DFT results

Within r2SCAN with spin–orbit coupling, La2Ti3O9 [P-1] is found to have a r2SCAN gap with the coupling of 3.07 eV.
Within r2SCAN with spin–orbit coupling, F₅RbSn [C2/c, #15] is found to have a r2SCAN gap with the coupling of 5.82 eV.
Within r2SCAN with spin–orbit coupling, (NH4)4HgBr6 [P4/mnc] is found to have a r2SCAN gap with the coupling of 2.48 eV.
Within r2SCAN with spin–orbit coupling, K3Na2SnAs3 [Cmce] is found to have a r2SCAN gap with the coupling of 1.09 eV.